Calculated properties

HSE06 on r2SCAN geometries predicts that Cu interstitial migration in TaN (space group P-6m2) (remark: not checked against measurements; a lower path may be missing; a hybrid on so coarse a k-mesh is unreliable in a metal) has a migration energy in the (001) plane of 4.10 eV.

r2SCAN on HSE06 geometries gives C on P's site next to Cd on In's site in zinc-blende InP (space group F-43m) (charge -1, spin 1/2, about C3v symmetry, nucleus: P with 3 In at 2.53 to 2.55 Å and 1 Cd at 2.56 Å, 4.3 Å from the atom with the most spin, mean of 3 alike) (remark: the isotropic part lacks core polarization) an isotropic ³¹P hyperfine coupling constant of 13.5 MHz and a ³¹P dipolar HFC A_dip (A∥ = A_iso + 2A_dip) of 9.28 MHz.

ωB97M-V//r2SCAN+rVV10 gives the reaction AsH3(g) → AsH2* + H* (dissociative adsorption; AsH2 goes to the Ga atom and H to the N atom) at two top atoms that face each other across a trough (bare Ga and bare N) on clean GaN(10-10) (1.32 nm² cell) (remark: not checked against measurements) an E_ads of the unreacted molecule (negative = bound) of -0.86 eV and an overall reaction energy, from the separated reactants to the product of -2.04 eV.

harmonic transition-state theory on optB88-vdW//rev-vdW-DF2 gives the bond-breaking step O3* → O2* + O* on oxygen-precovered iridium (111), 9.7 O nm⁻² (lateral cell area: 1.03 nm²) (remark: the same calculation in rev-vdW-DF2 missed its lab check on clean surfaces' barriers; the layer rearranges into a higher form than its reference, and a lower one may exist; the search may have missed a lower arrangement of the layer; the barrier may be too low, as DFT didn't follow the whole path; any barrier to entering the layer is left out) a log10 of the unblocked reaction probability per gas-surface encounter at 300 °C (no blocking by the layer) of 0.0.

r2SCAN+rVV10//rev-vdW-DF2 gives the reaction Rh(CH2CHCHCH2)Cp(g) + 15/2 H2(g) → Rh(s) + CH2CHCHCH2(g) + 5 CH4(g) (remark: this method missed its lab check, putting depositions too far uphill) a ZPE-uncorrected reaction energy (electronic energies only) of -6.77 eV, a reaction free energy at 200 °C with each gas at 1 bar of -4.65 eV, a reaction free energy at 300 °C with each gas at 1 bar of -4.44 eV and a reaction free energy at 400 °C with each gas at 1 bar of -4.21 eV.

PBEsol at r2SCAN's lattice predicts that P on Te's site next to interstitial H in zinc-blende CdTe (space group F-43m) (charge 0, C3v symmetry, local vibrational mode: the 3rd highest of 4, 2-fold degenerate) (remark: the structure may be metastable in r2SCAN) has a harmonic wavenumber for a supercell of 64 lattice sites with single-k-point sampling of 280 1/cm.

HSE06 hybrid DFT predicts that Cu interstitial migration in bixbyite Sc2O3 (path: the lowest for long-range travel, charge +2) (remark: not checked against measurements) has an activation energy for migration of 0.85 eV.

rev-vdW-DF2 predicts that an ordered monolayer of the amine C18H39N (R-NH2 → RNH2*, R = octadecyl) on bare ZrN(100) surface (3.82 molecules per square nanometre, with 2 in the computational cell) (remark: this kind of calculation missed its lab check; such changes were mostly too negative; its size may be too small, as electrons can leak through the layer) has a work function shift relative to the uncoated surface of -1.15 eV.

r2SCAN meta-GGA predicts that an O atom (bonded to 2 In and 2 Zn; 3.09 Å from the defect) at an O vacancy (charge +2; the missing O was bonded to 1 In and 3 Zn; nearest metals Zn at 1.9 Å, Zn at 2.1 Å, In at 2.5 Å, Zn at 2.6 Å and Zn at 3.1 Å) in amorphous indium gallium zinc oxide with an atomic ratio of In:Ga:Zn = 2:1:3 (remark: not checked against measurements; a learned potential made the glass; without the cell's charged background, about 0.2 eV higher per unit of positive charge; with the core hole its sign may differ) has an O 1s binding energy shift in the initial-state approximation, relative to the O mean in the pristine film of 0.46 eV and a change in the atom's initial-state O 1s binding energy on introducing the defect of 0.24 eV.

HSE06 on r2SCAN geometries gives an O atom (bonded to 2 In and 1 Ga; 3.30 Å from the defect) at an O vacancy with one H 2.9 Å away (charge -1; as H on metal; the missing O was bonded to 1 In, 1 Ga and 2 Zn; the metals nearest to the vacant site are Ga at 1.7 Å, In at 1.9 Å, Zn at 2.2 Å, Zn at 2.3 Å and In at 3.6 Å) in amorphous indium gallium zinc oxide with an atomic ratio of In:Ga:Zn = 3:2:1 (remark: such values missed their lab check; a learned potential made the glass; it may ionize in a larger cell; metals trap two of the electrons, and in HSE06 such forms are almost never as stable as charge +1) a C_Q(¹⁷O) of 4.16 MHz.

r2SCAN meta-GGA predicts that an O atom (bonded to 3 Ga; 3.20 Å from the defect) at an O vacancy (charge 0; the missing O was bonded to 2 Ga and 1 Zn; nearest metals Ga at 1.4 Å, Ga at 1.6 Å, Zn at 2.3 Å, Ga at 2.8 Å and Ga at 3.2 Å) in amorphous Ga-Zn oxide (Ga:Zn = 5:1) (remark: such values missed their lab check; a learned potential made the glass) has a C_Q(¹⁷O) of 4.94 MHz and a quadrupole asymmetry parameter η of 0.39.

BEEF-vdW on rev-vdW-DF2 geometries predicts that an ordered monolayer of the thiol C12H26S (R-SH → RS* + ½ H2, R = dodecyl) on bare β-Mo2N(001) (remark: this kind of calculation missed its lab check; r2SCAN+rVV10's magnetism here may be an artefact) has a packing density with the lower energy per molecule (3.69 vs. 5.54) of 3.69 molecules/nm².

r2SCAN on HSE06 geometries gives Mg at the Si position paired with Be at the Si position in 4H-SiC (4H polytype, charge 0, spin 1, on the hexagonal site of Si and the hexagonal site of Si, about C1 symmetry, nucleus: C with 3 Si at 1.85 to 1.86 Å and 1 Mg at 2.16 Å, 3.39 Å from the atom with the most spin) (remark: may be spin-contaminated; in a test radical the isotropic part was over 25% off the all-electron value) a ¹³C isotropic hyperfine parameter a_iso of 28.9 MHz and an axial component b of the carbon-13 hyperfine tensor (A∥ = a + 2b) of 15.7 MHz.

r2SCAN+rVV10 on r2SCAN geometries gives Ni_i in amorphous La2Hf2O7 (total charge +3, EF halfway between the band edges, sample mean over cells with the metal at each cell's lowest-energy site) (remark: not checked against measurements; a learned potential made the glass) a solution energy relative to bulk Ni of 2.40 eV and a solution energy relative to an isolated Ni atom of -2.45 eV.

r2SCAN+rVV10 predicts that the etch step CH2F2(g) → CH2 (on 1 N) + 2 F (each on 1 Al), with the surface's Al-N formed, and Al-N parted (CH2F2 breaking its C-F bond) on bare (10-10) surface of AlN (0.93 nm² slab model) (remark: crowded by its periodic images) has a fluorine–carbon separation in the transition state for the bond that breaks of 1.99 Å and a lower bound on the magnitude of the TS imaginary frequency of 216 1/cm.

r2SCAN+rVV10 on rescaled rev-vdW-DF2 geometries predicts that Nb in place of one Ti atom 4.0 Å below the Al-terminated Al3Ti(110) surface (remark: the same calculation in rev-vdW-DF2 missed its lab check on pure metals) has a reaction energy ΔE for host + Nb(s) → Nb-substituted host + Ti(s) of -0.14 eV.

RPBE//rev-vdW-DF2 gives the reaction Ti(cyclo[CCHCHCHCH])(CH3)2(Cp)* → Ti(CH3)2(Cp)* + cyclo[CCHCHCHCH]* on Si/Ti-terminated C54-TiSi2(131) (axes a < b < c) (remark: this method puts whole depositions too far uphill; an adsorbate's ring lies on the surface, and has nearly left its metal) a reaction energy with each species adsorbed separately of -1.85 eV.

r2SCAN on HSE06 geometries gives Ge on Al's site next to La on Al's site in α-Al2O3 (space group R-3c) (charge 0, spin 1/2, about C1 symmetry, nucleus: La with 9 O at 2.14 to 2.88 Å, part of the defect, 3.31 Å from the atom with the most spin) (remark: this charge is never the stable one) a ∫(ρ↑ − ρ↓) dV over the atom's Voronoi cell of 0.001 electrons.

r2SCAN molecular dynamics predicts that one impact of a neutral 25 eV Ar atom on α-quartz SiO2(0001) with 9.7 geminal silanols per nm², after adding 2.8 HF per nm² (incident along the normal, aimed at a point 0.1 Å from the highest Si atom, on a line that passes 1.57 Å from H 1.6 Å above the top and 1.78 Å from O 1.6 Å above the top, slab at 0 K, depths below the host's highest atom, negative above it) (remark: one trajectory, not a mean) has a projectile depth at 1.2 fs of -4.47 Å, a projectile depth at 7.1 fs of -3.82 Å, a projectile depth at 13 fs of -3.17 Å, a projectile depth at 19 fs of -2.53 Å, a projectile depth at 25.2 fs of -1.91 Å and a projectile depth at 31.6 fs of -1.30 Å.

BEEF-vdW on rev-vdW-DF2 geometries gives an ordered monolayer of the alkene C13H24 (Si-H* + R-CH=CH2 → Si-CH2CH2R*, R = undec-10-enyl) on H–Si(111) (one H on each surface Si) (5.21 molecules per square nanometre, with 2 in the computational cell) (remark: not checked against measurements) a grafting energy per molecule from the vapour onto the ungrafted surface (favourable when negative) of -0.85 eV.

ωB97X-D3(BJ) gives the gas-phase protolysis Hf(N(CH3)2)4 + CH3CH(CH3)OH → Hf(CH3CH(CH3)O)(N(CH3)2)3 + HN(CH3)2 a length of the new hafnium–oxygen bond in the first reaction product of 1.95 Å, a Hf-O Mayer BO (bond formed, product 1) of 1.01, a Hirshfeld atomic charge of hafnium in product 1 of 0.72 e, a H-N bond length in the second product (bond formed by the reaction) of 1.01 Å and a H-N Mayer BO (bond formed, product 2) of 0.98.

PBEsol ΔSCF on r2SCAN geometries predicts that N at the O position paired with Al at the Y position in C-type Y2O3 (charge +3, on the Y site with 6 O at 2.25 to 2.33 Å, atom: Al with 3 O at 1.76 to 1.78 Å and 1 N at 1.91 Å, part of the defect) (remark: such values missed their lab check, which had only other elements) has a ΔEB(Al 2p) relative to Al_Y (q = 0) of 0.32 eV.

HSE06 hybrid DFT predicts that Ag on Zr's site in Pb2ZrTiO6 (space group R3m) has a zero-phonon line energy E_ZPL for capture of an electron by the defect with charge -2 of 2.91 eV, a lattice reorganization energy λ (e⁻ capture, initial q = -2) of 1.30 eV, a mean phonon energy of the q → q − 1 electron-capture transition with q = -2 of 60 meV, a classical activation energy for non-radiative electron capture by a centre of charge -2 of 0.50 eV, a peak emission energy Eem for electron capture at charge -2 (if radiative) of 1.61 eV and an emission FWHM at room temperature for electron capture in charge state -2 of 0.73 eV.

ωB97M-V/C-PCM//B3LYP-D4 predicts that the aqueous-phase scission of the Si–Si bond in SiH3-SiH3 (a molecular model of silicon) by HF (with 1 more explicit water and 1 M etchant, direct path bypassing any adduct) (remark: this method missed its lab check) has a ΔG of the reactant complex vs. separated reactants (25 °C) of 29.7 kJ/mol and a ΔG of the product complex vs. separated reactants (25 °C) of -69.4 kJ/mol.

TASK predicts that an N dangling bond (backed by two Si) near the interface of Si3N4 on Si(001) (3.3 Å into the amorphous Si3N4 from interface 2) (remark: one site in one model; one charge is only metastable; the glass itself may hold the carrier; the same calculation in HSE06 missed its lab check) has a Fermi energy relative to the Si VBM at which charge states 0 and -1 are equally stable of -0.75 eV.

rev-vdW-DF2 predicts that TiF4 adsorbed on Al-terminated γ-TiAl(110) precovered with 3.7 CH3CH(CH2)CH3 per nm² (lateral cell area: 1.37 nm²) (remark: this method missed its lab check on clean surfaces; the surface itself rearranges; may include a further rebuilding of the surface) has a binding energy to the surface (negative if bound) of -1.79 eV and a ΔE_ads relative to the clean surface (positive = weaker adsorption) of 0.71 eV.

optB86b-vdW on r2SCAN geometries predicts that Mg on Mo's site in MoSi2 (space group I4/mmm) (rich limits set by the pure elements or spontaneous vacancies, ignoring other compounds) (remark: not checked against measurements; may not be converged with the cell's size) has a defect formation energy of dissolved Mg, Mo-rich chemical potentials, bulk Mg reference of 3.21 eV and a defect formation energy of dissolved Mg, Si-rich chemical potentials, bulk Mg reference of 1.83 eV.

RPBE//r2SCAN+rVV10 predicts that the reaction Zr(OH)3* + F* → Zr vacancy + ZrF(OH)3(g) at a top Zr atom (originally bonded to 6 F) on beta-ZrF4 (100) (A = 1.54 nm² per surface cell) (remark: not checked against measurements) has a ΔE_des of the etch product of 1.21 eV.

r2SCAN meta-GGA predicts that a Zn atom (neighbours O at 1.89, 1.98, 2.01 and 2.48 Å; nearest metal Ga at 2.90 Å; 3.95 Å from the defect) at interstitial H (charge +1; as a hydroxyl; nearest metals Ga at 2.4 Å, Zn at 2.6 Å, Zn at 2.6 Å, Ga at 2.8 Å and Zn at 3.1 Å) in amorphous indium gallium zinc oxide with an atomic ratio of In:Ga:Zn = 1:3:6 (remark: not checked against measurements; a learned potential made the glass; without the cell's charged background, about 0.2 eV higher per unit of positive charge; with the core hole its sign may differ) has a Zn 1s binding energy shift in the initial-state approximation, relative to the Zn mean in the pristine film of 1.06 eV and a change in the atom's initial-state Zn 1s binding energy on introducing the defect of 0.37 eV.

spin-polarized r2SCAN+rVV10 on geometries relaxed without spin gives an orthorhombic (Pca2_1) Hf0.5Zr0.5O2(001) ferroelectric capacitor with Ti-terminated TiN(111) electrodes at zero bias (8 cation layers, ordered alloy, rock-salt TiN strained to match the film, abrupt interfaces, single domain, polarization referenced to cubic fluorite) (remark: the same calculation in HSE06 missed its lab check; the film became distorted at an interface) a φBn at the interface where P points from the film into the electrode of 0.39 eV.

ωB97M-V/SMD//B3LYP-D4 gives the aqueous reaction SiF3-N(SiH3)2 + F⁻ (Si–N cleavage, SiN_x cluster model) (no further explicit waters, etchant at 1 mol/L, associative path) (remark: this method missed its lab check; with so few waters the separated reactants lie too high, so the etchant seems too reactive) a ΔG of the reactant complex vs. separated reactants (25 °C) of 18.5 kJ/mol, a ΔG‡(TS1) vs. separated reactants (Si–F formation, 25 °C) of 22.1 kJ/mol, a ΔG(separated reactants → intermediate adduct) at 25 °C of -116.8 kJ/mol and a ΔG of the product complex vs. separated reactants (25 °C) of 48.4 kJ/mol.

DFT-LDA predicts that antipolar orthorhombic (Pbca) Hf0.5Zr0.5O2 co-doped with 9.38 cat.% Al and 9.38 cat.% V (fully relaxed, single Hf13Zr13Al3V3O64 SQS) (remark: not checked against measurements) has a calculated E_gap (counting any defect levels) of 1.8 eV.